formula, space group, case, theory, remark, result
Sc5O7, C2/m, (311) facet, r2SCAN+rVV10, -, work function φ 1.51 eV
Zn4Mg6Ba, P-6m2, -, DFT (r2SCAN), -, volume per atom 21.8 Å³/atom
C54 titanium disilicide, Fddd, (101) facet, DFT (r2SCAN), -, specific surface energy 2.01 J m-2
TiSb3C8N8H20F24, P1, -, r2SCAN+rVV10, -, density ρ 2.69 g/cm³; E_hull (compound itself excluded from the hull) 205 meV/atom; cohesive energy 4.14 eV atom⁻¹
WY7Si8O28, P1, -, DFT (r2SCAN), the magnetic order is undecided, net magnetization 0.07 μB per atom
Bi2AsS2, P-1, (001) facet, r2SCAN+D4, -, specific surface energy 0.17 J m-2
Ga7NiSi8O28, P1, -, DFT (r2SCAN), -, density ρ 4.19 g/cm³; E_hull (compound itself excluded from the hull) 54 meV/atom; cohesive energy 5.70 eV atom⁻¹
lutetium vanadate, C2/m, -, hybrid DFT (HSE06), -, net magnetization 0.00 μB per atom
Ga3AlP4, P-43m, -, r2SCAN+rVV10, -, net magnetization 0.00 μB per atom
FeNb4P, I422, (332) facet, DFT (r2SCAN), -, work function φ 4.07 eV
Hf3InN2, P63/mmc, -, DFT-PBEsol, -, volume per atom 14.7 Å³/atom
Mg3Au, P63cm, -, DFT (r2SCAN), -, net magnetization 0.00 μB per atom
Cd15CaO16, Im-3m, -, hybrid DFT (HSE06), -, ΔHf -1.16 eV atom⁻¹
arsenopyrite iron arsenide sulfide, -, "v_{As}^{×}, at the As-rich extreme", DFT (r2SCAN), -, defect formation energy 2.52 eV
yttrium tetraboride, P4/mbm, O_{i}, DFT (r2SCAN), -, interstitial oxygen binding energy 1.94 eV; effective volume of one added oxygen atom 8.0 Å3; total magnetic moment of the cell with one extra O atom relative to the pristine cell 0.00 Bohr magnetons
Sc3Bi2Te, C2/m, (131) surface, DFT (r2SCAN), -, H2O adsorption energy ΔE_ads in the molecular state from r2SCAN -0.86 eV